DFT results

At the r2SCAN level, the (001) surface of MgGe2O5 (P-1) (ending in half a plane of Ge over O) shows an occupied surface-state energy referenced to the valence band top of 0.51 eV, an unoccupied surface-state position below the conduction band edge of 0.12 eV and a half the trace of the surface stress tensor (tensile positive) of -1.8 N/m.
At the r²SCAN+rVV10 with HSE06 band edges level, antisite indium on the antimony sublattice in wurtzite indium(III) antimonide (defect formation energy minimized over growth conditions) shows a defect formation energy ΔHD,q (q = 0, EF = EV) of 1.47 eV, a defect formation energy ΔHD,q (q = -1, EF = EV) of 1.56 eV and a defect formation energy ΔHD,q (q = -2, EF = EV) of 1.91 eV.
At the r²SCAN with HSE06 band edges level, fluorine at the oxygen position in hexagonal perovskite Ba₅O₁₅Ta₄ (6i Wyckoff site with reduced coordinates (0.16, 0.84, 0.39)) (remark: further charges may be stable) shows an emission FWHM at room temperature for hole capture in charge state 0 of 0.56 eV.
According to r2SCAN, the (111) surface of YRh2 (Fd-3m) (ending in half a plane of Rh over Y) has a half the trace of the surface stress tensor (tensile positive) of 2.8 N/m.
According to r²SCAN+rVV10, monoclinic C₃H₄CuN₃S (P2₁/c, no. 14) has an E_form of -0.02 eV atom⁻¹.
At the r²SCAN with HSE06 band edges level, fluorine at the tellurium position in arsenopyrite-type RuSbTe (P2₁/c, no. 14) (remark: further charges may be stable) shows a ZPL energy for electron capture by the +1 charge state of 0.54 eV, a relaxation energy for electron capture in charge state +1 of 0.28 eV, a mean phonon energy ħω for electron capture at q = +1 of 22 meV and a classical energy barrier to non-radiative electron capture by the defect in charge state +1 of 0.06 eV.
According to r2SCAN, the (110) face of cubic BiTi₃ (Pm3̄n, no. 223) (Bi termination above Ti) has a vacuum work function of 4.29 eV.
At the r²SCAN with HSE06 band edges level, europium at the magnesium position in olivine-type Mg₂Se₄Si (Wyck. 4c, x/a = 0.23, y/b = 0.25, z/c = 0.49) shows an unpaired electron count at charge +1 of 6 and an unpaired electron count at charge 0 of 7.